rhombohedral RbSmSe2(10-11) grown on cubic BaO(100) by r²SCAN+rVV10 → interface separation energy 0.28 J m-2, shortest film–substrate distance 2.73 Å, interfacial dipole energy -0.34 eV
Pt(111) in contact with X1 oxyorthosilicate-structured La2SiO5(−101) by r²SCAN+rVV10 with HSE06 band edges → Schottky barrier Φ_n 3.82 eV
oxygen interstitial at the interface between type-A CoSi2(111) and Si(111), 1.95×10¹⁴ atoms/cm² by r²SCAN (remark: the contact is strongly strained; a lone dopant may differ; an idealized interface; this method failed its lab check) → E(impurity at interface) − E(impurity in bulk Si) -0.25 eV, E(solute at interface) − E(solute in bulk CoSi2) -1.58 eV, partitioning energy (bulk CoSi2 minus bulk Si) 1.33 eV
cubic CuBr(100)/tetragonal ZnSiAs2(100), fit 3 by r²SCAN+rVV10 with dielectric-dependent hybrid r²SCAN band edges (remark: not checked against measurements) → hole barrier from CuBr into ZnSiAs2 -0.37 eV, electron barrier from ZnSiAs2 into CuBr 0.53 eV
I4/mmm TiAl3(001) on Cmc21 K2Se3(010) by r²SCAN+rVV10 (remark: this method failed a lab check: work of separation) → interface separation energy 2.25 J m-2
tetragonal PbTiO3(210)/B1 MgO(100) by r²SCAN+rVV10 with HSE06 band edges → hole barrier from PbTiO3 into MgO 1.31 eV, electron barrier from MgO into PbTiO3 -2.53 eV
Pm-3m Rb3AuO(110) on F-43m CdTe(110) by r²SCAN+rVV10 → interface separation energy 0.22 J m-2, shortest film–substrate distance 3.47 Å, interfacial dipole energy -2.20 eV
V(110) in contact with TiSi-terminated Mn5Si3-structured Ti5Si3(0001) by r²SCAN+rVV10 → work of interfacial separation per unit area 4.44 J m-2, W_ad (capped at 2γ_metal) 4.44 J m-2, Young–Dupré contact angle 59 degrees, interfacial spacing d 1.84 Å
cubic CdS(110)/tetragonal ZnSnP2(110) by HSE06 (remark: not checked against measurements) → hole barrier from CdS into ZnSnP2 -1.06 eV, electron barrier from ZnSnP2 into CdS -0.67 eV
rock-salt NiO(100)/tetragonal BaMoO4(001) by r²SCAN+rVV10 with HSE06 band edges → hole barrier from NiO into BaMoO4 2.32 eV, electron barrier from BaMoO4 into NiO 1.43 eV
Sr(001) in contact with X1 oxyorthosilicate-structured La2SiO5(−101) by r²SCAN+rVV10 → interfacial spacing d 2.20 Å
tetragonal TiAlN2(001) [rock salt (100)]/tetragonal Ba2ZrO4(001) stack by r²SCAN+rVV10 with HSE06 band edges (remark: this method failed a lab check: a barrier's change between two metals on one substrate) → Schottky barrier Φ_n 0.05 eV, Schottky barrier Φ_p 4.56 eV
RhO2 on GaP(110) by r²SCAN with HSE06 band edges (remark: this method failed its lab check) → Schottky barrier Φ_n 1.13 eV, Schottky barrier Φ_p 1.10 eV
Au on AlGaSb2(001) by r²SCAN with HSE06 band edges (remark: this method failed a lab check: a barrier's change between two contacts on one III–V crystal; this method failed a lab check: a barrier's change between two nitrides or other such compounds on Si or Ge) → Schottky barrier Φ_n 0.54 eV, Schottky barrier Φ_p 0.31 eV
I41/a SrWO4(001) on Pnma GeSe(001) by r²SCAN+rVV10 with HSE06 band edges → hole barrier from SrWO4 into GeSe -3.25 eV, electron barrier from GeSe into SrWO4 1.37 eV
NbIr deposited on ZnO(0001) by r²SCAN with HSE06 band edges (remark: this method failed its lab check) → Schottky barrier Φ_n -0.73 eV, Schottky barrier Φ_p 3.23 eV
a-Al0.9P0.1O1.6/GaN by r²SCAN with hybrid band edges (remark: a learned potential made the glass) → valence band offset (hole barrier) 1.496 eV
tetragonal ZnSnAs2(110) grown on cubic ZnSe(110) by r²SCAN+rVV10 → interface separation work (W_sep) 1.25 J m-2, shortest cross-interface distance d_min 2.39 Å, dipole at the interface -0.10 eV
NbCr2 deposited on Ga2AsSb(001) by r²SCAN → interface energy per unit area 0.66 J m-2
HfRu deposited on InP(110) by r²SCAN → interface energy per unit area 0.55 J m-2
Fm-3m ZrO2(111) on R3m InSe(0001) by r²SCAN+rVV10 → interface separation energy 0.26 J m-2, shortest film–substrate distance 3.23 Å, interfacial dipole energy 0.01 eV
R3m MoS2(0001) on 6H SiC(0001)B by r²SCAN+rVV10 with HSE06 band edges → hole barrier from MoS2 into SiC 0.18 eV, electron barrier from SiC into MoS2 -1.32 eV
Co2Si-type Ni2Ge(100) grown on triclinic HfZrO4(001) [baddeleyite (001)] by r²SCAN+rVV10 → shortest film–substrate distance 1.87 Å, interfacial dipole energy 0.77 eV
cubic SiC2N4(110)/tetragonal InGaP2(112) [zincblende (110)] by r²SCAN+rVV10 with HSE06 band edges → hole barrier from SiC2N4 into InGaP2 -1.78 eV, electron barrier from InGaP2 into SiC2N4 2.00 eV